Ti–O bond cleavage in Ti(OH)<sub>3</sub>-OTi(OH)<sub>3</sub> (a cluster model of TiO<sub>2</sub>) by HCl in aqueous solution, extra explicit H2O: 3, etchant: 1 mol/L, preassociated, pathway: metal binds incoming ligand first by ωB97M-V/SMD//B3LYP-D4 (remark: this method missed its lab check; the metal has fewer neighbors than in many solids, so may react far more easily than its film; the metal may hold too few waters; ωB97M-V's barriers on metals are below measured ones; forms with a further bridge, which can be much lower, were left out) → activation free energy at 25 °C (largest rise from the reactants or any earlier minimum) 44.1 kJ/mol, log10 of the Eyring rate constant per bond (s⁻¹) at 25 °C and 1 M preassociated etchant 5.1
clean (001) face of HfO<sub>2</sub> in the monoclinic phase, Cl atom (bonded to Cl, and to O and Hf of the surface) of intact adsorbed Cl2, at a coverage of 0.95/nm² by PBEsol ΔSCF on r2SCAN+rVV10 geometries (remark: not checked against measurements; the surface is metastable, as it has a lower form; partly dissociated, with a bond stretched by over 18%; at best metastable, as a reacted form is lower; a bond of the surface opens; less sure, as electrons probably drifted into a level that the hole pulls down) → Cl 2p3/2 binding energy minus that of Cl bonded to Cl in gaseous Cl<sub>2</sub> -1.44 eV
CoSi (P2<sub>1</sub>3, #198), C atoms dispersed at random in the lattice interstices, 12.0 per 100 host sites, ferromagnetic initial configuration, static lattice, directionally averaged by LDA + Kubo-Greenwood on PBEsol geometries (remark: not checked against measurements; unreliable and perhaps mostly an artifact, as the method gives even the perfect crystal a sizable resistivity; the host has few or slow carriers, so it may be off severalfold; the interstitials may not be on their most stable site; another site could change it twofold or more; the lattice partly rebuilt itself on relaxing; a cell changed shape, which a film might not allow; not fully relaxed) → single-spin-channel residual resistivity ρ<sub>0</sub> (spin parallel to the initial magnetisation) 620 μΩ-cm, spin-down residual resistivity (spin antiparallel to the initial moments) 620 μΩ-cm
GaN(0001), with NH2 on three in four of the top Ga atoms and NH3 on the rest, band of the torsion of NH2 bonded to Ga (mixed with the Ga-N stretch of NH2 bonded to Ga; the 2nd highest in wavenumber of 4 such; one mode per cell), 1.0 nm² cell by rev-vdW-DF2 (remark: not checked against measurements; the slab has an unscreened polarization field) → I<sub>IR</sub> per cell (E ⊥ surface) 0.1 km/mol
a-CaMgSi<sub>2</sub>O<sub>6</sub>, one H2O molecule, at one cell's bottleneck, in a ring of 4 Ca, 1 Si and 5 O atoms, centred 1.83 Å from the nearest atom of the undisturbed glass, closest contact H to O 1.47 Å by r2SCAN+rVV10 (remark: a learned potential made the glass; bonds of the glass change; for the intact gas, which may also react with the glass) → hopping distance for the barrier crossing 3.9 angstrom, maximum net displacement of a glass atom in the jump over the barrier 1.7 angstrom, saddle-point energy of that single hop relative to its higher-energy endpoint (lower-precision settings) 0.46 eV, energy barrier for that single jump from its lower-energy side at coarser settings 0.99 eV
rupture of the Si–N linkage of the SiF<sub>2</sub>-NH moiety in a ring-shaped silicon nitride model cluster, SiF<sub>2</sub>NH(SiH<sub>2</sub>NH)<sub>3</sub>, by the HF<sub>2</sub>⁻ ion in water, 3 additional explicit H₂O, etchant at 1 mol L⁻¹, associative reaction path by LC-ωPBE-D3(BJ)/SMD//B3LYP-D4 (remark: this method missed its lab check) → complexation free energy at 25 °C (reactant complex minus separated reactants) 22.5 kJ/mol, first transition-state free energy referenced to the reactants at infinite separation (silicon–fluorine bond formation, 25 °C) 37.2 kJ/mol, free energy of intermediate 1 (adduct) at 25 °C with respect to the separated reactants 10.5 kJ/mol, G(TS2, 2 H transfers) − G(separated reactants) at 25 °C 26.2 kJ/mol, G<sub>rel</sub> of intermediate 2 (adduct, 25 °C, reference: reactants at infinite separation) 2.1 kJ/mol, relative Gibbs energy of intermediate 3 (adduct, 25 °C, separated reactants = 0) 2.4 kJ/mol
Ga on As's site near the interface of pseudomorphic In0.5Ga0.5As on InP(001), 6.7 Å into the In0.5Ga0.5As from interface 1, at a site bonded to 2 Ga + 2 In by HSE06 (remark: one site in one model) → total spin moment in charge state -1 1 Bohr magnetons, d(Ga–Ga), shortest bond of the Ga atom, q = -1 2.414 angstrom, q<sub>IAO</sub>(Ga), charge state -1 -0.33 e, largest atomic Hirshfeld spin population, on Ga, charge state -1 0.23 Bohr magnetons
indium gallium oxide (amorphous, 2 In per 1 Ga), O atom (bonded to 2 In and 1 Ga; 3.49 Å from the defect) at an O vacancy with one H 2.6 Å away (charge -1; as H on metal; the missing O was bonded to 2 In and 1 Ga; the metals nearest to the vacant site are In at 1.4 Å, In at 1.9 Å, Ga at 2.2 Å, In at 3.4 Å and In at 3.4 Å) by HSE06 on r2SCAN geometries (remark: such values missed their lab check; a learned potential made the glass; metals trap two of the electrons, and in HSE06 such forms are almost never as stable as charge +1) → ¹⁷O NMR quadrupolar coupling parameter C_Q 6.13 MHz
reaction IrCp(CO)2* → IrCp(CO)* + CO* on Ir(211) precovered with 1.6 (Cp) per nm², A = 1.82 nm² by rev-vdW-DF2 (remark: this method missed its lab check on clean surfaces' barriers) → energy barrier for the surface reaction from the adsorbed initial state 0.04 eV, apparent activation energy relative to the gas-phase reactant -4.56 eV, difference in gas-referenced transition-state energy between the covered and clean surfaces (covered − clean) 0.27 eV
MoCp(CO)2(NO) adsorbed on Mo(321) precovered with 6.6 CO per nm², 1.67 nm² cell by rev-vdW-DF2 (remark: this method missed its lab check on clean surfaces; it may split as it lands) → adsorption energy difference from the bare surface (positive if weaker) 1.32 eV
wurtzite OZn (P6<sub>3</sub>mc, #186), Pb dopant on a Zn site, N↑ − N↓ equivalent to 0 μB at q = +2 and 1 μB at q = +1 by r2SCAN (remark: such energies were too low in their lab check) → vertical PL energy, conduction band electron captured by the defect at q = +2 0.43 eV, vertical valence-band-to-defect transition energy, initial charge +2 0.83 eV
Ir(111)/Ru(0001) (coherent interface, interfacial solute: Co), 0.77 nm² of interface per solute atom, supercell with 1:1 surface cells, rotation angle 0°, in-plane strains in Ru of 0.5% and 0.5% by r2SCAN (remark: not checked against measurements; an idealized interface, with no sites tried inside the Ru; the conductor would break within itself first) → solute segregation energy from a bulk Ir substitutional site to the Ru fracture surface (negative = favourable) 0.78 eV